TM run on Mn3Ge in Pm-3m, -3% uniaxial strain along [001] finished: magnetic moment = 1.32 μB per atom; vs observed: unstrained Mn3Ge (D0_22, I4/mmm): saturation moment per atom 0.23 μB (298 K, composition Mn3.4Ge)
DFT (PBEsol) run on RuRh4Ni5 in P3m1, +2.25% biaxial strain in the (0001) plane, other dimensions held finished: magnetic moment = 0.39 μB per atom
DFT-LDA run on CsCrSb₂S₇ in C2 finished: magnetic moment = 0.27 μB per atom
MS-B86bl run on Gd₂AgZn in P4/mmm, +2% (001) biaxial strain finished: magnetic moment = 3.75 μB per atom